DFT results

According to PW91, RbAuI2Br (P-1) (remark: doubtful: it includes the strain energy of another functional's geometry) has a ΔH_mix relative to RbAuI3 (C2/m) and RbAuBr3 (C2/m) of 2.507 meV per atom.